DFT results

cubic platinum (Pt) in Fm-3m, no. 225, Br interstitial, in equilibrium with HBr and H2 at 1 bar each, compound phases excluded | r2SCAN+rVV10 on rescaled r2SCAN geometries (remark: not checked against measurements; run without spin, though r2SCAN would give the crystal moments; the small cell strains the interstitial, raising its energy) | log10 of the bromine solubility (atoms per host atom) at 100 °C: -104.5 | log10 of the bromine solubility (atoms per host atom) at 400 °C: -60.4 | log10 of the bromine solubility (atoms per host atom) at 800 °C: -39.8